scheelite SrWO4 (001) surface, 8.9 Å thick film by PBEsol => surface energy per unit area 0.47 J/m2
wurtzite BeTe (11-20) surface, 16.0 Å thick film by SevenNet-0 (machine-learned potential) => surface energy per unit area 0.39 J/m2